## gallium phosphide GaP, N–O defect pair (N$_{P}$–O$_{P}$), charge 0, Cs symmetry, atom: the defect's N, with 4 Ga as neighbours
r2SCAN meta-GGA results
highest local vibrational mode (LVM) frequency with only this atom allowed to move: 486 cm^-1
single-atom vibrational frequency along the axis of intermediate stiffness with all other atoms frozen: 469 cm^-1
ν̃_E (softest axis, all other atoms fixed): 438 cm^-1

## α-BeO, B–F defect pair (B$_{Be}$–F$_{O}$), charge -1, C1 symmetry, atom: the defect's B, with 2 O and 2 Be as neighbours
PBEsol at r2SCAN's lattice results
highest local vibrational mode (LVM) frequency with only this atom allowed to move: 851 cm^-1